DFT results

ordered Si0.25Ge0.75 (#160) by DFT (LDA) => lowest optical phonon at the zone centre (negative if imaginary) 53.61 cm⁻¹
As1 B3 In1 Sb3 (#156) by DFT-r2SCAN => lowest optical phonon at the zone centre (negative if imaginary) 17.70 cm⁻¹
GaAl3N2Sb2 (P3m1) by DFT-r2SCAN => lowest optical phonon at the zone centre (negative if imaginary) -36.32 cm⁻¹
Ge1 V5 (#65) by DFT-r2SCAN => lowest optical phonon at the zone centre (negative if imaginary) 130.3 cm⁻¹
KRbLaAsSe4 (P2/m) by DFT-r2SCAN => lowest optical phonon at the zone centre (negative if imaginary) -125.7 cm⁻¹, mean electronic relative permittivity 7.135, long-wavelength refractive index (mean over directions) 2.671
VRu2Cd (Fm-3m), at 10 GPa by DFT-r2SCAN => lowest optical phonon at the zone centre (negative if imaginary) 143.4 cm⁻¹
ordered Sn0.5Ge0.5S0.75Se0.25 (#8), +2% (001) biaxial strain by DFT-PBEsol => lowest optical phonon at the zone centre (negative if imaginary) 52.39 cm⁻¹
Al1 Ge1 Ta1 (#129) by PET-OMAD-S (machine-learned potential) => lowest optical phonon at the zone centre (negative if imaginary) 113.9 cm⁻¹
ordered ZnSn0.5Si0.5As2 (#121), -1.6% (001) biaxial strain by DFT-PBEsol => lowest optical phonon at the zone centre (negative if imaginary) 61.99 cm⁻¹
F6 Ir1 Rb1 (#166) by DFT-r2SCAN => lowest optical phonon at the zone centre (negative if imaginary) -174.2 cm⁻¹
Ir2 La1 P2 (#139), at 6 GPa by vdW-DF2 => lowest optical phonon at the zone centre (negative if imaginary) 69.09 cm⁻¹
Al1 Cu1 Ga1 Ni1 (#99) by SevenNet-l3i5 (machine-learned potential) (remark: doubtful: it relaxed to a cell whose proportions differ from the given one's by over 8%) => lowest optical phonon at the zone centre (negative if imaginary) 98.70 cm⁻¹
Ge1 N1 Zn3 (#221) by PET-MAD-S 1.6 (machine-learned potential) => lowest optical phonon at the zone centre (negative if imaginary) -43.34 cm⁻¹
As1 K1 Li1 Rb1 (#11) by MACE-MPA-0 (machine-learned potential) => lowest optical phonon at the zone centre (negative if imaginary) 50.93 cm⁻¹
Y2ScNa3O6 (C2/m) by DFT-r2SCAN => lowest optical phonon at the zone centre (negative if imaginary) 120.2 cm⁻¹, mean electronic relative permittivity 3.420, long-wavelength refractive index (mean over directions) 1.849
V3 W5 (#123) by MACE-MPA-0 (machine-learned potential) => lowest optical phonon at the zone centre (negative if imaginary) 59.46 cm⁻¹
LaLuP2 (P4/mmm) by DFT-HSE06 => lowest optical phonon at the zone centre (negative if imaginary) 84.88 cm⁻¹
ordered Hg0.25Zn0.75S (#160) by DFT-r2SCAN => lowest optical phonon at the zone centre (negative if imaginary) 27.82 cm⁻¹, mean lattice thermal conductivity at 300 K 2.727 W/(m K), lattice thermal conductivity across the c axis at 300 K 3.550 W/(m K), mean lattice thermal conductivity at 300 K with a single isotope of each element 2.822 W/(m K)
Ag1 P1 S4 Sn1 (#74) by DFT-PBEsol => lowest optical phonon at the zone centre (negative if imaginary) -156.9 cm⁻¹
2H-TaS2 (P63/mmc), +1.5% uniaxial strain along [11-20] by BEEF-vdW => lowest optical phonon at the zone centre (negative if imaginary) 14.05 cm⁻¹
Sn5 Sr1 (#191) by MACE-MPA-0 (machine-learned potential) => lowest optical phonon at the zone centre (negative if imaginary) 41.63 cm⁻¹
Al2 N5 Sc2 Y1 (#160) by DFT-PBEsol => lowest optical phonon at the zone centre (negative if imaginary) 112.6 cm⁻¹, mean lattice thermal conductivity at 300 K 7.694 W/(m K), lattice thermal conductivity across the c axis at 300 K 8.296 W/(m K), lattice thermal conductivity along the c axis at 300 K 6.490 W/(m K), mean lattice thermal conductivity at 300 K with a single isotope of each element 7.695 W/(m K)
C1 In2 O1 (#166) by DFT-PBEsol => lowest optical phonon at the zone centre (negative if imaginary) 47.82 cm⁻¹
Ca2 Ga1 Ir1 Ru1 Si1 (#25) by DFT-r2SCAN => lowest optical phonon at the zone centre (negative if imaginary) 130.4 cm⁻¹
CaLaN4 (C2) by DFT-PBEsol => lowest optical phonon at the zone centre (negative if imaginary) 145.6 cm⁻¹, electron-phonon coupling constant λ 0.437, electrons' mean free path at 300 K 5.787 nm
La1 O8 Sc1 Ta2 (#5), -2% (100) biaxial strain by DFT-r2SCAN => lowest optical phonon at the zone centre (negative if imaginary) 85.84 cm⁻¹, mean electronic relative permittivity 4.688, long-wavelength refractive index (mean over directions) 2.165
As1 Pt5 Zr1 (#123) by DFT-PBEsol => lowest optical phonon at the zone centre (negative if imaginary) 80.13 cm⁻¹, resistivity from phonons at 300 K (in the basal plane) 46.48 μΩ cm, resistivity from phonons at 300 K (along c) 72.04 μΩ cm, electron-phonon coupling constant λ 0.325, electrons' mean free path at 300 K 5.871 nm
Mg6 O8 Ti1 (#225) by DFT-PBEsol => lowest optical phonon at the zone centre (negative if imaginary) 189.9 cm⁻¹, mean electronic relative permittivity 3.575, mean lattice thermal conductivity at 300 K 11.84 W/(m K), mean lattice thermal conductivity at 300 K with a single isotope of each element 12.07 W/(m K), long-wavelength refractive index (mean over directions) 1.891, birefringence (extraordinary less ordinary index) 0.000
Ti3NbAl2N2 (P3m1) by DFT-PBEsol => lowest optical phonon at the zone centre (negative if imaginary) 97.94 cm⁻¹, resistivity from phonons at 300 K (in the basal plane) 20.14 μΩ cm, resistivity from phonons at 300 K (along c) 66.45 μΩ cm, electron-phonon coupling constant λ 0.320, electrons' mean free path at 300 K 6.161 nm
Al2 Ga1 N4 Y1 (#25) by r2SCAN+D3(BJ)-ATM => lowest optical phonon at the zone centre (negative if imaginary) 131.4 cm⁻¹, mean electronic relative permittivity 5.393, long-wavelength refractive index (mean over directions) 2.322
ordered Ga0.2In0.8P0.4As0.6 (#44), +2% (001) biaxial strain by DFT-PBEsol => lowest optical phonon at the zone centre (negative if imaginary) 44.63 cm⁻¹
As2 Cu2 Pb1 Sr1 (#164) by DFT-r2SCAN => lowest optical phonon at the zone centre (negative if imaginary) 45.21 cm⁻¹